{"compound": "MgAg2SiSe4", "space_group": "I-42m", "system": "+3% uniaxial strain along [001]", "method": "GGA-PBEsol", "E(ε) − E(0) [meV atom⁻¹]": 2.052, "uniaxial stress (+ tensile, − compressive) [GPa]": 0.928}
{"compound": "tetragonal CdCuOS", "space_group": "P4/nmm", "system": "(100) plane strained biaxially by -1.5%", "method": "GGA-PBEsol", "remark": "doubtful", "E(ε) − E(0) [meV atom⁻¹]": 2.387}
{"compound": "ScInS2", "space_group": "P63/mmc", "system": "-1.5% biaxial strain in the (0001) plane", "method": "N12", "E(ε) − E(0) [meV atom⁻¹]": 3.782, "mean biaxial stress (tension positive) [GPa]": -1.714}
{"compound": "rhombohedral IGZO (InGaZnO4)", "space_group": "R3m", "system": "+2% axial strain in the [0001] direction", "method": "r2SCAN+D4", "E(ε) − E(0) [meV atom⁻¹]": 2.810, "uniaxial stress (+ tensile, − compressive) [GPa]": 3.942}
{"compound": "orthorhombic KSnH", "space_group": "Ama2", "system": "(001) plane strained biaxially by -2%", "method": "GGA-PBEsol", "E(ε) − E(0) [meV atom⁻¹]": 2.771, "mean biaxial stress (tension positive) [GPa]": -0.783}
{"compound": "rhombohedral Zn2Mg2SeTe3", "space_group": "R3m", "system": "-1% axial strain in the [11-20] direction", "method": "r²SCAN", "E(ε) − E(0) [meV atom⁻¹]": 0.514, "uniaxial stress (+ tensile, − compressive) [GPa]": -0.566}
{"compound": "RbAsCl3F", "space_group": "P1", "system": "-1.5% biaxial strain in the (001) plane", "method": "SevenNet-l3i5 (machine-learned potential)", "remark": "doubtful: it relaxed to a cell whose proportions differ from the given one's by over 8%", "E(ε) − E(0) [meV atom⁻¹]": 0.543, "mean biaxial stress (tension positive) [GPa]": -0.192}
{"compound": "orthorhombic In4GaAs5", "space_group": "Imm2", "system": "-3% axial strain in the [100] direction", "method": "GGA-PBEsol", "E(ε) − E(0) [meV atom⁻¹]": 6.205, "uniaxial stress (+ tensile, − compressive) [GPa]": -2.480}
{"compound": "tetragonal Cu2AlBSe4", "space_group": "I-4", "system": "+3% axial strain in the [001] direction", "method": "GGA-PBEsol", "E(ε) − E(0) [meV atom⁻¹]": 3.777, "uniaxial stress (+ tensile, − compressive) [GPa]": 2.216}
{"compound": "orthorhombic Cd3ZnTe4", "space_group": "Amm2", "system": "+3% axial strain in the [100] direction", "method": "PET-OMat-S+D3(BJ) (machine-learned potential)", "E(ε) − E(0) [meV atom⁻¹]": 3.346, "uniaxial stress (+ tensile, − compressive) [GPa]": 1.097}
{"compound": "orthorhombic Ba2SnGe", "space_group": "Amm2", "system": "(001) plane strained biaxially by +2.25%", "method": "MACE-MPA-0 (machine-learned potential)", "E(ε) − E(0) [meV atom⁻¹]": 7.577, "mean biaxial stress (tension positive) [GPa]": 1.431}
{"compound": "orthorhombic Al3BP3As", "space_group": "Pmm2", "system": "(001) plane strained biaxially by -1%", "method": "GGA-PBEsol", "E(ε) − E(0) [meV atom⁻¹]": 1.808, "mean biaxial stress (tension positive) [GPa]": -1.560}